First-principles data

A Xe atom (bonded to 2 F) of intact adsorbed XeF2 on bare, unpassivated (0001) surface of the α polymorph of Al2O3 (coverage = 0.73/nm2) was studied in r²SCAN+rVV10 (remark: at best metastable, as a reacted form is lower), where its d_min(Xe–F) equals 1.95 angstrom, its length of the longest xenon–fluorine bond equals 2.24 angstrom and its perpendicular height above the outermost heavy atom of the adsorbate-free substrate equals 2.5 angstrom.